Computed values

Compound, Symmetry, Method, net magnetization [μB/atom]
LaCoGe, P4/nmm, r²SCAN, 0.00